First-principles data

triclinic C₉H₁₁Cl₃N₂O₃ [P1̄, triclinic] was studied in r2SCAN+rVV10, where its nearest-neighbour H–O distance equals 1.01 Å, its nearest-neighbour H–N distance equals 1.02 Å, its nearest-neighbour C–H distance equals 1.09 Å, its nearest-neighbour C–N distance equals 1.16 Å, its nearest-neighbour C–O distance equals 1.24 Å and its smallest carbon–carbon separation d_min equals 1.40 Å.

Within r2SCAN+rVV10, orthorhombic Cl₅FrTl₄ [Immm, orthorhombic] is found to have a nearest-neighbour Tl–Cl distance of 3.12 Å and a nearest-neighbour Fr–Cl distance of 3.27 Å.

orthorhombic AgO₄PdSb [Imma, orthorhombic] was studied in r2SCAN, where its nearest-neighbour Sb–O distance equals 2.01 Å, its nearest-neighbour Pd–O distance equals 2.06 Å and its nearest-neighbour Ag–O distance equals 2.32 Å.

La3Ni2 [R-3c] was studied in r2SCAN, where its smallest nickel–nickel separation d_min equals 2.46 Å and its nearest-neighbour La–Ni distance equals 2.86 Å.